Computed values

crystal & system & theory & remark & ¹¹B Fermi contact term A_iso [MHz] & dipolar hyperfine coupling T of ¹¹B (A∥ = a_iso + 2T) [MHz] & ¹¹B nuclear quadrupole coupling eQV_zz/h [MHz] & local spin population from Voronoi analysis [electrons] \\
\hline
cubic boron nitride & Si–C complex (Si_B–C_N), charge +1, spin 1/2, about C3v symmetry, nucleus: B with 4 N at 1.56 Å, 2.83 Å from the atom with the most spin, mean of 3 alike & DD-PBE0 on HSE06 geometries & probably depends on the cell's size & -4.94 & 0.39 & 0.04 & -0.003 \\